When the cesium zinc arsenide Cs4ZnAs2 (R-3m, rhombohedral) is calculated with HSE06, the calculated band gap E_g is 1.24 eV.
We ran vdW-DF-cx on the Pb4S3Se2Sn (010) surface (Cm, monoclinic) (6.3 Å film) and found that its calculated band gap E_g is 0.70 eV.
We ran PBEsol on the (0001) surface plane of Rh-Pd compound Rh2Pd (P-3m1, trigonal) (6.6 Å film) and found that its WF is 5.30 eV.
We ran PBEsol on the (100) surface plane of lanthanum tin selenide LaSnSe (P4/nmm, tetragonal) (12.5 Å film) and found that its surface energy is 0.95 J m⁻².
When Sb4Sc3BiSe6Te6 (Pm) is calculated with rev-vdW-DF2, the direction-averaged hole mass m_h (harmonic mean) is 0.787 m₀ and the energy of mixing ΔE_mix (reference states: Sb2Sc2Se3Te3 and Sb2Bi2Se3Te3, both in space group R3m) is 12.80 meV/atom.
When a free-standing 2D crystal of BrGaS (Pmn21, orthorhombic) (2 layers) is calculated with rVV10, the E_vac − E_VBM is 6.61 eV.
We ran HSE06 on Ge8S5SeSn2Te4 (Amm2, orthorhombic) (remark: doubtful: it includes the strain energy of another functional's geometry) and found that its energy of mixing ΔE_mix (reference states: SnGe4Se3Te2 and SnGe4S3Te2, both in space group I4mm) is 0.369 meV/atom.
We ran HSE06 on the AsHfSbZr (11-20) surface (P-6m2, hexagonal) (5.8 Å film) (remark: doubtful: it includes the strain energy of another functional's geometry) and found that its surface energy is 1.47 J m⁻².